First-principles data

We ran HSE06 on magnesium at the gallium position (MgGa) in hexagonal GaN (net charge -1 e) and found that its d(Mg–N) for the 3 closest N atoms is 2.02 Å, its k_stretch(Mg–N) for the 3 nearest N atoms is 6.6 eV/Å², its interatomic distance r(Mg–N) to the 4th closest N atom is 2.05 Å and its Mg–N stretching force constant for the 4th nearest N atom is 5.8 eV/Å².